According to HSE06, Sn replacing vanadium ($\mathrm{Sn_{V}}$) in ZnV$_2$O$_4$ [No. 141] (substitution level 1/8) (remark: doubtful: the run may have ended in a false, metastable or unconverged electronic or spin state) has a substitution energy of 4.2 eV.
At the PET-OMat-S (machine-learned potential) level, PtCoRh$_4$Al$_6$ [No. 38] shows a Voigt–Reuss–Hill shear modulus of 70.04 GPa, a polycrystalline Young's modulus (Hill) of 186.5 GPa, a maximum zone-centre phonon frequency ω$_{max}$ of the modelled cell of 377.5 cm⁻¹, an energy of mixing ΔE$_{mix}$ (reference states: PtCo$_5$Al$_6$ and PtRh$_5$Al$_6$, both in space group Cmmm) of 7.536 meV/atom, a Voigt-Reuss-Hill Poisson ratio ν$_{VRH}$ of 0.331 and a longitudinal acoustic velocity (polycrystalline average) of 5.706 km s⁻¹.
According to PBEsol, YGe$_2$ [No. 70] has a volume of 21 A^3/atom.
At the HSE06 level, Ag replacing Al (AgAl) (site 4 of 4) in Mo$_3$Al$_8$ [No. 12] (substitution level 1/24) shows a substitution energy of 2.5 eV.
According to r²SCAN, a neutral Cl monovacancy (VCl) (6-fold site) in Ac$_4$CoCl$_5$ [No. 12] (supercell size: 30 atoms, reference: pure elements) has a defect formation energy of 4.3 eV.
At the TM level, the (100) surface of Hf3Zr2Mn [Cmmm] (9.7 Å film) shows a D(E) averaged from about 0.2 eV below to about 0.2 eV above E$_F$ of 1.318 states/eV per atom.
According to r²SCAN, a neutral Mg vacancy (next to 2 In and 10 Mg) in Mg8In [I4/mmm] (27-atom cell) has a D(E) averaged from about 0.4 eV below to about 0.4 eV above E$_F$ of 0.403 states/eV per atom.
According to LDA, the (010) facet of HfTiSi [No. 62] (film thickness 9.1 Å) has a work function Φ of 4.0 eV.
At the MS-B86bl level, NbCuTe$_2$ [No. 11] shows a D(E) averaged from about 0.2 eV below to about 0.2 eV above E$_F$ of 0.327 states/eV per atom.
At the rVV10 level, Co$_6$Pd [No. 164] shows a formation energy per atom of 0.1 eV per atom.
According to MACE-MPA-0 (machine-learned potential), a neutral N interstitial in Y3O [P6322] (24-atom cell, Y-rich) has a defect formation energy of -3.3 eV.
At the PET-OMAD-S (machine-learned potential) level, the (10-11) surface of SrO [P63/mmc] (6.0 Å film) shows a surface energy of 1.0 J m-2.
According to PBEsol, KAuBr3 [C2/m] has a formation energy per atom of -1.0 eV per atom.
At the r²SCAN level, a neutral Ge monovacancy (VGe) (site 1 of 6) in Sn$_5$Ge$_6$Si$_5$ [No. 156] (supercell size: 64 atoms, reference: pure elements) shows a defect formation energy of 3.4 eV.
According to PBEsol, the (10$\bar{1}$0) facet of Ti$_6$CuGa$_2$ [No. 189] (film thickness 18.8 Å) has a work function Φ of 4.2 eV.
According to HSE06, a neutral O monovacancy (VO) (site 1 of 4) in RbAuS$_2$O$_8$ [No. 2] (36-atom supercell) has an average nearest-neighbor outward relaxation at the defect site of -0.470 Å and a maximum atomic displacement in the host lattice of 1.394 Å.
According to BEEF-vdW, a neutral rhodium-on-zinc antisite in ZnRh5Sc2B2 [No. 127] (supercell of 40 atoms) has a D(E) averaged from about 0.4 eV below to about 0.4 eV above E$_F$ of 0.487 states/eV per atom.
At the PBEsol level, a neutral I monovacancy (VI) (site 2 of 2) in a sheet of zirconium diiodide (in the iodine-rich limit, using a cell of 36 atoms) shows a defect formation energy of 3.2 eV.
At the optPBE-vdW level, a neutral H interstitial defect ($\mathrm{H_{i}}$) in Sr$_8$ZnBi$_5$ [No. 82] (supercell size: 28 atoms, reference: pure elements) (remark: doubtful: it includes the strain energy of another functional's geometry) shows a defect formation energy of -0.5 eV.
At the optPBE-vdW level, Ti$_6$Mo$_2$Al$_3$Co [No. 65] (remark: doubtful: it includes the strain energy of another functional's geometry) shows an energy of mixing ΔE$_{mix}$ (reference states: Ti$_3$MoAl$_2$ and Ti$_3$MoCo$_2$, both in space group Cmmm) of 11.78 meV/atom.
According to r²SCAN, neutral Sb on the Pt site (SbPt) in MgPt$_4$PdSb [No. 123] (supercell size: 28 atoms, reference: pure elements) has a defect formation energy of 1.0 eV.
According to r²SCAN, a neutral Zn-on-Ni antisite in YNi4Zn8 [C2/m] (26-atom cell) has a D(E) averaged from about 0.4 eV below to about 0.4 eV above E$_F$ of 0.460 states/eV per atom.
At the LDA level, Zr2RuGe2 [P4/mbm] shows a D(E) averaged from about 0.4 eV below to about 0.4 eV above E$_F$ of 0.460 states/eV per atom.
At the vdW-DF3-opt1 level, BaPd$_2$Ge [No. 194] (remark: doubtful: it includes the strain energy of another functional's geometry) shows a formation energy per atom of -0.6 eV per atom.